La5As3 [P63/mcm]; LDA (remark: doubtful: it includes the strain energy of another functional's geometry); ΔEf: -1.2 eV per atom
Pd4CdO8 [R-3m]; SevenNet-l3i5 (machine-learned potential); ΔEf: -0.4 eV per atom
Al2Ga3P4As [R3m]; r²SCAN; ΔEf: -0.6 eV per atom
Mo2VTe6 [C2/m]; optB88-vdW (remark: doubtful: it includes the strain energy of another functional's geometry); ΔEf: -0.2 eV per atom
Cd3HgSe2Te2 [Amm2]; HSE; ΔEf: -0.6 eV per atom
LaZnAl2Si [I4mm]; HSE (remark: doubtful: it includes the strain energy of another functional's geometry); ΔEf: -0.5 eV per atom
Al6BAs7 [R3m]; r²SCAN; ΔEf: -0.5 eV per atom
W2TiVO8 [Cmmm]; r²SCAN (remark: not the ground state); ΔEf: -2.6 eV per atom
Nb3C [Cmcm]; GGA-PBEsol; ΔEf: -0.2 eV per atom
WCoSi [F-43m]; r2SCAN+rVV10; ΔEf: 0.0 eV per atom
AgCuAuSn [Pmmm]; rVV10; ΔEf: 0.0 eV per atom
Hg3CdS2Se2 [R-3m]; r²SCAN; ΔEf: -0.2 eV per atom